First-principles data

Crystal & Space group & Theory & Remark & Calculated onset above band gap [eV] & Onset of direct absorption at 10 per μm [eV] & Direct absorption at 589 nm [per μm] & Efficiency of an ideal solar cell 0.5 μm thick by direct absorption [%] \\
\hline
LiLa2NpS6 & No. 14 & r2SCAN shifted to the HSE06 gap & - & 0.05 & 2.59 & 1.2 & 21.6 \\
AcPtBr & P-3m1 & r2SCAN+rVV10 shifted to the HSE06 gap & - & 0.26 & 1.38 & 20 & 25.3 \\
ZnInVCl6 & No. 5 & r2SCAN+U+rVV10 shifted to the HSE06 gap & - & 0.19 & 1.86 & 11 & 21.2 \\
Mn2SnS6 & No. 12 & r2SCAN+rVV10 shifted to the HSE06 gap & - & 0.40 & 1.69 & 35 & 22.2 \\
Fe2Si3 & No. 116 & r2SCAN shifted to the HSE06 gap & - & 0.81 & 1.89 & 28 & 10.7 \\
MgCoMn3O8 & No. 166 & r2SCAN+U shifted to the HSE06 gap & - & 0.04 & 3.73 & 0.00 & 9.3 \\
ordered Mg0.2Zn0.8Te & No. 156 & r2SCAN shifted to the HSE06 gap + SOC & - & 0.20 & 3.28 & 0.43 & 17.2 \\
KCoFe2Br8 & P1 & r2SCAN+U+rVV10 shifted to the HSE06 gap & - & 0.20 & 2.68 & 0.00 & 18.3 \\
Cs2Te2 & Pbam & r2SCAN+rVV10 shifted to the HSE06 gap & - & 0.41 & 2.36 & 0.13 & 14.4 \\
Y2OSe2 & Ibam & r2SCAN shifted to the HSE06 gap & - & 1.42 & 3.61 & 0.056 & 4.4 \\
Ba2UPuO6 & No. 87 & r2SCAN+U shifted to the HSE06 gap & - & 0.38 & 2.99 & 0.00 & 7.5 \\
RaAuF6 & No. 2 & r2SCAN shifted to the HSE06 gap & - & 0.05 & 2.66 & 0.00 & 4.3 \\
Ca2Sn2S5 & No. 36 & r2SCAN+rVV10 shifted to the HSE06 gap & - & 0.15 & 3.18 & 2.2 & 20.6 \\
Y3InTe6 & No. 36 & r2SCAN+rVV10 shifted to the HSE06 gap & - & 0.35 & 2.46 & 5.4 & 20.8 \\
RbCeAuSe3 & Cmcm & r2SCAN+rVV10 shifted to the HSE06 gap & - & 0.41 & 1.96 & 14 & 20.9 \\
PrNd2Pm3N6 & No. 12 & r2SCAN shifted to the HSE06 gap & 4f levels left out & 0.15 & 0.80 & 24 & 17.1 \\
Sr3NbN3 & P63/m & r2SCAN shifted to the HSE06 gap & - & 0.07 & 1.52 & 23 & 30.3 \\
C14H13N3O3 & No. 9 & r2SCAN+rVV10 shifted to the HSE06 gap & - & 0.03 & 2.69 & 0.00 & 7.7 \\
Ca2PuZrN4 & No. 10 & r2SCAN shifted to the HSE06 gap & - & 0.07 & 1.72 & 28 & 29.5 \\
Cs2GeTe3O12 & No. 166 & r2SCAN shifted to the HSE06 gap & - & 0.87 & 4.42 & 0.00 & 2.0 \\
CsBi3Se5 & No. 62 & r2SCAN+rVV10 shifted to the HSE06 gap & - & 0.16 & 2.23 & 6.8 & 25.9 \\
Mn3(SeO3)4 & No. 2 & r2SCAN+U+rVV10 shifted to the HSE06 gap & - & 0.16 & 2.72 & 1.4 & 19.0 \\
RbTcF8 & P4/nmm & r2SCAN shifted to the HSE06 gap & - & 0.40 & 3.61 & 0.00 & 4.7 \\
HgGa4As4Se & No. 160 & r2SCAN+rVV10 shifted to the HSE06 gap & - & 0.11 & 2.34 & 6.8 & 27.8 \\
PbVWO6 & No. 5 & r2SCAN+U shifted to the HSE06 gap & - & 0.24 & 2.77 & 0.00 & 8.9 \\
MgZnSn2As4 & No. 82 & r2SCAN+rVV10 shifted to the HSE06 gap & - & 0.07 & 2.09 & 10 & 28.5 \\
Li6BiSb & No. 166 & r2SCAN shifted to the HSE06 gap + SOC & - & 1.36 & 2.57 & 3.5 & 3.5 \\
Fr2Ag2ZrTe4 & No. 21 & r2SCAN+rVV10 shifted to the HSE06 gap & - & 0.50 & 2.79 & 0.00 & 10.3 \\
VPS4 & No. 12 & r2SCAN+rVV10 shifted to the HSE06 gap & - & 0.06 & 1.99 & 11 & 21.2 \\
GdLu3S6 & No. 11 & r2SCAN shifted to the HSE06 gap & - & 0.74 & 3.57 & 0.045 & 9.6 \\
Y3Ag3TiSe8 & No. 166 & r2SCAN+rVV10 shifted to the HSE06 gap & - & 0.16 & 1.91 & 29 & 28.2 \\
CaMg5As4 & P-3m1 & r2SCAN shifted to the HSE06 gap & - & 0.61 & 2.79 & 0.59 & 13.7 \\